Calculated properties

Q: What does HSE06 on r2SCAN geometries give for a single interstitial Fe atom in a-SiO2 (charge state +2, E_F at midgap, averaged over the lowest-energy site of each cell) (remark: not checked against measurements; a learned potential made the glass)?
A: The solution energy relative to an isolated Fe atom is -1.36 eV.